{"compound": "orthorhombic RhSi", "space_group": "Pnma", "system": "indium incorporated on the rhodium sublattice, chemical potentials bounded by the elemental phases or spontaneous vacancy formation, competing compounds not considered", "method": "optB86b-vdW on r2SCAN geometries", "remark": "not checked against measurements", "solution energy of In under Rh-rich conditions, relative to bulk In [eV]": 2.90, "solution energy of In under Si-rich conditions, relative to bulk In [eV]": 1.34}
{"compound": "NbC", "space_group": "Fm-3m", "system": "interstitial Ni", "method": "RPBE on r2SCAN geometries", "remark": "not checked against measurements; the ideal crystal is unstable in this method", "heat of solution of Ni from bulk nickel [eV]": 3.84}
{"compound": "cubic NiSi2", "space_group": "Fm-3m", "system": "lanthanum incorporated on the silicon sublattice", "method": "optB86b-vdW on r2SCAN geometries", "remark": "not checked against measurements", "La impurity formation energy, referenced to bulk La and bulk Si [eV]": 2.52}
{"compound": "hexagonal WC", "space_group": "P-6m2", "system": "gallium incorporated on the carbon sublattice, chemical potentials bounded by the elemental phases or spontaneous vacancy formation, competing compounds not considered", "method": "r2SCAN meta-GGA", "remark": "not checked against measurements", "solution energy of Ga under W-rich conditions, relative to bulk Ga [eV]": 5.55, "solution energy of Ga under C-rich conditions, relative to bulk Ga [eV]": 6.01}